{"compound": "amorphous SiO2 with 4.1×10¹⁴ OH/cm²", "system": "reaction C2H3O2* + H* → AcOH at a full inhibitor layer of acetic acid (bound by AcOH + OH* → C2H3O2* + H2O; 3.4 per nm²), in-plane cell area 1.45 nm²", "method": "transition-state theory on optB88-vdW//r²SCAN+rVV10", "remark": "r2SCAN+rVV10 missed its lab check on layers' densities and losses; one patch of a glass that a learned potential made; the slab has a lower form", "Arrhenius activation energy E_a,f of the forward step, T = 250 °C [eV]": 1.29, "log10[k₊ (s⁻¹)] for the forward reaction at 250 °C": 0.7, "log10(k_rev/s⁻¹) at 250 °C": 7.3, "−k_B d ln k_des/d(1/T) of the gaseous product at 250 °C [eV]": 0.75, "log10 of the first-order rate constant for desorption of the gaseous product in s⁻¹ at 250 °C": 9.8}
{"compound": "amorphous HfO2 with 6.7 OH per nm²", "system": "reaction C6H5S* + H* → PhSH at a full inhibitor layer of benzenethiol (bound by PhSH + OH* → C6H5S* + H2O; 4.2 per nm²), 1.19 nm² cell", "method": "transition-state theory on HSE06-D3(BJ)//r²SCAN+rVV10", "remark": "r2SCAN+rVV10 missed its lab check on layers' densities and losses; one patch of a glass that a learned potential made", "Arrhenius activation energy E_a,f of the forward step, T = 250 °C [eV]": 0.51, "log10[k₊ (s⁻¹)] for the forward reaction at 250 °C": 8.1, "log10(k_rev/s⁻¹) at 250 °C": 10.4, "−k_B d ln k_des/d(1/T) of the gaseous product at 250 °C [eV]": 1.25, "log10 of the first-order rate constant for desorption of the gaseous product in s⁻¹ at 250 °C": 6.1}
{"compound": "amorphous Al2O3 with 7.2×10¹⁴ OH/cm²", "system": "reaction C2H5S2* + H* → ethanedithiol at a full inhibitor layer of 1,2-ethanedithiol (bound by ethanedithiol + OH* → C2H5S2* + H2O; 2.7 per nm²), in-plane cell area 1.11 nm²", "method": "transition-state theory on r²SCAN+rVV10", "remark": "this method missed its lab check on layers' densities and losses; one patch of a glass that a learned potential made; the reference surface relaxed to a lower form; the slab has a lower form", "Arrhenius activation energy E_a,f of the forward step, T = 250 °C [eV]": 0.21, "log10 of the forward pre-exponential factor (in s⁻¹) at 250 °C": 13.2, "log10[k₊ (s⁻¹)] for the forward reaction at 250 °C": 11.2, "log10(k_rev/s⁻¹) at 250 °C": 10.2, "−k_B d ln k_des/d(1/T) of the gaseous product at 250 °C [eV]": 0.99, "log10 of the pre-exponential of the product desorption step in s⁻¹ at 250 °C": 17.5}
{"compound": "Cu2O(100) with 5.6×10¹⁴ cm⁻² bridging OH (copper native oxide model)", "system": "reaction C6H6N* + H* → aniline at a full inhibitor layer of aniline (bound by aniline + OH* → C6H6N* + H2O; 4.2 per nm²), in-plane cell area 1.43 nm²", "method": "transition-state theory on HSE06-D3(BJ)//r²SCAN+rVV10", "remark": "r2SCAN+rVV10 missed its lab check on layers' densities and losses; a higher saddle may lie on the way", "Arrhenius activation energy E_a,f of the forward step, T = 250 °C [eV]": 1.96, "log10[k₊ (s⁻¹)] for the forward reaction at 250 °C": -5.8}
{"compound": "bare Mo(110)", "system": "reaction C2H5S* → C2H4 + SH* at a full inhibitor layer of ethanethiol (bound by EtSH → C2H5S* + ½ H2; 5.9 per nm²), 1.54 nm² cell", "method": "transition-state theory on rev-vdW-DF2//r²SCAN+rVV10", "remark": "r2SCAN+rVV10 missed its lab check on layers' densities and losses; with estimated vibrations", "Arrhenius activation energy E_a,f of the forward step, T = 250 °C [eV]": 1.24, "log10[k₊ (s⁻¹)] for the forward reaction at 250 °C": 1.3, "log10(k_rev/s⁻¹) at 250 °C": 11.3}
{"compound": "amorphous Ta2O5 with 4.7×10¹⁴ OH/cm²", "system": "reaction C4H9S* → C4H8 + S* + H* at a full inhibitor layer of butanethiol (bound by BuSH + OH* → C4H9S* + H2O; 3.1 per nm²), in-plane cell area 1.27 nm²", "method": "transition-state theory on ωB97M-V//r²SCAN+rVV10", "remark": "r2SCAN+rVV10 missed its lab check on layers' densities and losses; one patch of a glass that a learned potential made; the slab has a lower form", "Arrhenius activation energy E_a,f of the forward step, T = 250 °C [eV]": 2.11, "log10[k₊ (s⁻¹)] for the forward reaction at 250 °C": -7.2, "log10(k_rev/s⁻¹) at 250 °C": 4.9, "−k_B d ln k_des/d(1/T) of the gaseous product at 250 °C [eV]": 0.43, "log10 of the first-order rate constant for desorption of the gaseous product in s⁻¹ at 250 °C": 12.1}
{"compound": "amorphous TiO2 with 4.1×10¹⁴ OH/cm²", "system": "reaction C4H9S* + H* → BuSH at a full inhibitor layer of butanethiol (bound by BuSH + OH* → C4H9S* + H2O; 2.7 per nm²), in-plane cell area 1.46 nm²", "method": "transition-state theory on HSE06-D3(BJ)//r²SCAN+rVV10", "remark": "r2SCAN+rVV10 missed its lab check on layers' densities and losses; a higher saddle may lie on the way; one patch of a glass that a learned potential made; the reference surface relaxed to a lower form", "Arrhenius activation energy E_a,f of the forward step, T = 250 °C [eV]": 0.82, "log10[k₊ (s⁻¹)] for the forward reaction at 250 °C": 4.8, "log10(k_rev/s⁻¹) at 250 °C": 1.7}
{"compound": "amorphous Si3N4 with 4.3×10¹⁴ cm⁻² NH2 and 4.3×10¹⁴ cm⁻² NH", "system": "reaction CH3O3S* + H* → MeSO3H at a full inhibitor layer of methanesulfonic acid (bound by MeSO3H + NH2* → CH3SO3* + NH3; 3.4 per nm²), in-plane cell area 1.16 nm²", "method": "transition-state theory on HSE06-D3(BJ)//r²SCAN+rVV10", "remark": "r2SCAN+rVV10 missed its lab check on layers' densities and losses; a lower path may exist; its edge-sharing tetrahedra may be unusually reactive; one patch of a glass that a learned potential made; the slab has a lower form", "Arrhenius activation energy E_a,f of the forward step, T = 250 °C [eV]": 3.28, "log10[k₊ (s⁻¹)] for the forward reaction at 250 °C": -18.0, "log10(k_rev/s⁻¹) at 250 °C": 11.8}
{"compound": "amorphous Si2N2O surface model with NH2, OH and NH groups at respective areal densities of 1.7, 3.4 and 3.4 nm⁻²", "system": "reaction C3H9OSi* + H* → C3H10OSi at a full inhibitor layer of (dimethylamino)trimethylsilane (bound by SiMe3(NMe2) + H* → SiC3H9* + C2H7N; 2.5 per nm²), in-plane cell area 1.18 nm²", "method": "transition-state theory on HSE06-D3(BJ)//r²SCAN+rVV10", "remark": "r2SCAN+rVV10 missed its lab check on layers' densities and losses; an upper limit; from a constrained structure, not a true saddle; its edge-sharing tetrahedra may be unusually reactive; one patch of a glass that a learned potential made; the slab has a lower form; with estimated vibrations", "Arrhenius activation energy E_a,f of the forward step, T = 250 °C [eV]": 3.79, "log10[k₊ (s⁻¹)] for the forward reaction at 250 °C": -23.1}